DFT results

bare monoclinic HfO2(-111), surface O atom (bonded to Hf, and to C of the adsorbate; 0.5 Å above the adsorbate-free surface's top heavy atom) beside reacted CF2 (split into CF (on Hf and O) and F (on Hf)), coverage 0.76 per nm² / r2SCAN+rVV10 (remark: other products may be lower) / bond length O-Hf 2.25 Å / bond length O-C (to the adsorbate) 1.23 Å